HSE06 gives interstitially incorporated O close to where the SiO2 film meets the 4H-SiC(1-100) substrate (1.8 Å into 4H-SiC from interface 2, bonded to 1 C + 1 Si at charge +2 and to 3 Si at charge -2) (remark: one site in one model; one charge is only metastable; this method missed its lab check) a transition level above valence band of 4H-SiC (+2/+1) of -0.48 eV, a transition level below conduction band of 4H-SiC (+2/+1) of 3.61 eV, a transition level above valence band of amorphous SiO2 (+2/+1) of 2.02 eV and a transition level below conduction band of amorphous SiO2 (+2/+1) of 5.45 eV.